Computed values

Ti₂Cu [I4/mmm] was studied in r2SCAN+rVV10, where its particle elongation (Gibbs–Wulff construction) equals 1, its particle flatness (Wulff model) equals 1.1, its area fraction of the dominant facet family in the Wulff shape equals 36 %, its average surface energy of the equilibrium crystal shape equals 2.40 J/m², its nanoparticle formation energy (size 5 nm) equals 0.166 eV/atom and its sphericity (Wulff construction) equals 0.96.
Within r2SCANh, SnGeTe₂ [Pm] is found to have a theoretical bandgap energy of 0.49 eV.